We ran ωB97X on C6H5N3OS (P21) and found that its calculated minimum direct band gap is 8.346 eV.
When Y$_3$TiN (Pm$\bar{3}$m, No. 221) is calculated with GGA-PBEsol (remark: doubtful), the average distance from each atom to its closest neighbor is 2.587 Å and the mean distance between the titanium site and the 12 closest atoms is 3.378 Å.
We ran B3LYP on MgHg$_2$Be$_2$S$_5$ (I$\bar{4}$m2, No. 119) and found that its calculated electronic band gap is 2.71 eV.
We ran HSE06+D3(BJ) on C$_{28}$H$_{22}$O$_2$S$_4$ (P2$_1$/c, No. 14) (at 4 gigapascals) and found that its calculated minimum direct band gap is 1.845 eV.
When CaPdSnGe (R3m, No. 160) (cell parameters taken from CaPdGaGe) is calculated with AM05, the density of states within about 0.2 eV of the Fermi energy is 0.411 states/eV per atom and the average v$_F$ is 5.567 10⁵ m/s.
We ran GGA-PBEsol on Lu$_6$O$_3$N$_2$ (C2/m, No. 12) (remark: without LO-TO splitting) and found that its highest Γ-point phonon frequency is 493 1/cm.
We ran TPSS on NbV3CN3 (P3m1) and found that its density of states within about 0.2 eV of the Fermi energy is 0.493 states/eV per atom, its spin polarization around the Fermi energy is -19.98 % and its largest local magnetic moment (spin contribution) is 0.784 μB.
We ran r²SCAN on Cr$_3$B$_4$ (Immm, No. 71) (at 8 gigapascals) and found that its maximum distance from B to its first-shell neighbors is 1.737 Å and its volumetric change is -2.346 %.